Simulation summary

Task: estimate the r2SCAN+D3(BJ)-ATM result for the (001) surface of VOF (P41212) (7.6 Å film).
Answer: electron affinity 3.4 eV

Q: What does WC give for a monoclinic Al$_{6}$P$_{5}$Sb(100) slab (C2) (17.7 Å film)?
A: The electron affinity is 4.4 eV.

Q: What does HSE give for an orthorhombic CaPb$_{4}$S$_{5}$(001) slab (Immm) (10.4 Å film)?
A: The electron affinity is 3.4 eV.

Q: What does r2SCAN+D3(BJ) give for a sheet of Mg2Al2Se3Te2 (P-3m1) (1 layer)?
A: The electron affinity is 2.9 eV.

Q: What does SCAN give for an orthorhombic Al$_{2}$SSe$_{2}$(110) slab (Imm2) (10.8 Å film)?
A: The electron affinity is 3.9 eV.

Task: estimate the GGA-PBEsol result for a monoclinic MgHgO$_{2}$(001) slab (C2/c) (8.0 Å film).
Answer: electron affinity 3.6 eV

Q: What does HSE give for the (110) surface of InGeI3 (Cmcm) (4.1 Å film) (remark: doubtful: the cell's symmetry or starting geometry may have kept it from a lower structure)?
A: The electron affinity is 4.5 eV.

Q: What does HSE give for a rhombohedral AgBr$_{3}$(11$\bar{2}$0) slab (R$\bar{3}$m) (12.5 Å film)?
A: The electron affinity is 5.4 eV.

Task: estimate the HSE result for a tetragonal SrZn$_{2}$As$_{2}$(100) slab (I4/mmm) (8.0 Å film).
Answer: electron affinity 3.4 eV

Q: What does r²SCAN give for O substituting for S in a sheet of Mo2SSe2Te (1 in 6) (remark: doubtful)?
A: The electron affinity is 4.1 eV.

Q: What does GGA-PBEsol give for a monoclinic KHfO$_{3}$(001) slab (C2/c) (8.3 Å film)?
A: The electron affinity is 2.4 eV.

Task: estimate the DFT-LDA result for a sheet of Cu2CrSe4 (P-42m) (1 layer).
Answer: electron affinity 5.0 eV